Simulation summary

formula	symmetry	system	theory	remark	result
YIr3B2	P6/mmm, #191	-	r²SCAN	-	elastic compliance sum S11 + S12 at 0 K 2.68 1/TPa; 0 K compliance matrix element S13 -1.53 1/TPa; 0 K compliance matrix element S33 4.67 1/TPa
tetragonal Rb2KInF6	-	electron transport	HSE06+SOC	-	Seebeck coefficient at 900 K and a carrier concentration of 1e+18 cm⁻³ -561 μV/K; Seebeck coefficient at 900 K and a carrier concentration of 1e+19 cm⁻³ -364 μV/K; Seebeck coefficient at 900 K and a carrier concentration of 1e+20 cm⁻³ -177 μV/K
Rh3Te8	R-3, #148	-	r²SCAN	-	phonon energy at 50% accumulation of the 77 K electrical resistivity 11 meV
WO3	Pm-3m	electrons	HSE06+SOC	-	maximum PF/τ at 300 K 23 ×10¹⁰ W/(m K² s); maximum PF/τ at 600 K 62 ×10¹⁰ W/(m K² s); maximum PF/τ at 900 K 100 ×10¹⁰ W/(m K² s)
Cu3VTe2S2	Cmm2	-	r²SCAN	-	ΔE_hull 5 meV per atom; cohesive energy per atom 3.86 eV/atom; calculated density 5.18 g/cm³; SOC-corrected formation energy -0.504 eV/atom
Ca3SiN3F	C2/c, #15	valence-band holes	r2SCAN+SOC	-	Seebeck coefficient at 300 K and a carrier concentration of 1e+18 cm⁻³ 681 μV/K; Seebeck coefficient at 300 K and a carrier concentration of 1e+19 cm⁻³ 483 μV/K; Seebeck coefficient at 300 K and a carrier concentration of 1e+20 cm⁻³ 290 μV/K; Seebeck coefficient at 300 K and a carrier concentration of 1e+21 cm⁻³ 125 μV/K
Na2Cu(NO3)4	P21/c, #14	-	r²SCAN	without LO-TO splitting	highest-frequency Γ mode without LO–TO splitting 1540 cm^-1
langasite-type La3Ga5ZrO14	-	-	r²SCAN	-	maximum TSM electromechanical coupling k² 0.7 %; maximum e31,f of a clamped film 0.44 C m⁻²; largest energy harvesting figure of merit e31,f²/ε 1.1 GPa
Li2AuTl	F-43m, #216	-	r2SCAN+SOC	The undoped crystal's own electrons and holes change the coefficient by 10 μV/K or more up to 10²¹ per cm³ at 300 K, up to 10²¹ at 600 K and up to 10²¹ at 900 K, and the second set's often at heavier doping and lower temperature too. Those values, of which some even have their sign reversed, hang on the overlap, and on giving electrons and holes the same relaxation time. r2SCAN can close a real gap. HSE06 gives these bands no gap	σ/τ at zero doping and T = 300 K 980 ×10¹⁸ per Ω m s; σ/τ at zero doping and T = 600 K 970 ×10¹⁸ per Ω m s; σ/τ at zero doping and T = 900 K 970 ×10¹⁸ per Ω m s
NaScS2	R-3m, #166	valence-band holes	HSE06+SOC	-	maximum PF/τ at 300 K 11 ×10¹⁰ W/(m K² s); maximum PF/τ at 600 K 28 ×10¹⁰ W/(m K² s); maximum PF/τ at 900 K 47 ×10¹⁰ W/(m K² s)
Ge4Se3S	Pmn21, #31	-	r2SCAN+SOC	The undoped crystal's own electrons and holes change the coefficient by 10 μV/K or more up to 10¹⁸ per cm³ at 900 K, and the second set's often at heavier doping and lower temperature too. Those values hang on the gap, and on giving electrons and holes the same relaxation time. r2SCAN usually makes a gap too narrow. HSE06 gives these bands a gap of 1.11 eV	Sa (undoped, 600 K) 325 μV/K; Sa (undoped, 900 K) 227 μV/K; Seebeck coefficient along b at zero doping and T = 600 K 204 μV/K; Seebeck coefficient along b at zero doping and T = 900 K 22 μV/K; intrinsic c-axis thermopower at 600 K -658 μV/K; intrinsic c-axis thermopower at 900 K -397 μV/K
Mg3Al2Si3O12	Ia-3d, #230	at 600 K	r²SCAN	-	median mean free path of heat-carrying phonons 1.3 nm; κ-weighted median phonon speed 3.3 km s⁻¹; median relaxation time of heat-carrying phonons 0.46 ps